DFT results

r2SCAN+U+rVV10 run on RbMgCrCl6 (P312) finished: in-plane (ab) hole effective mass = 7.4 mₑ, effective hole mass along the crystallographic c axis = 12 mₑ
r2SCAN+rVV10 run on C14H14N4O7 (P2_1) finished: hole effective mass along b = 1.8 mₑ, effective mass of holes in the a direction = 3.9 mₑ
r2SCAN+rVV10 run on MnPtS4 (C2/m) finished: hole effective mass at 2 degrees from the crystallographic a direction = 0.39 mₑ, hole effective mass along b = 1.2 mₑ, hole eff. mass (2° from ab-plane normal) = 5.4 mₑ
r2SCAN+rVV10 run on C12H13IN2O4 (P21) finished: effective mass of holes in the a direction = 1.1 mₑ, effective mass of holes along c* = 20 mₑ